Simulation summary

Within PBEsol+D3(BJ), HgCu5 (Amm2) (remark: doubtful: it includes the strain energy of another functional's geometry) is found to have a ΔE relative to P-62m of 38.71 meV atom⁻¹.
dipotassium disulfide (P63/mmc, No. 194) (from an initial WZ structure) was studied in PET-OMAD-S (machine-learned potential), where its ΔE relative to P-62m equals 766.6 meV atom⁻¹.
InNiY (C2/m, No. 12) was studied in LDA (VWN) (remark: doubtful: it includes the strain energy of another functional's geometry), where its ΔE relative to P-62m equals 31.26 meV atom⁻¹.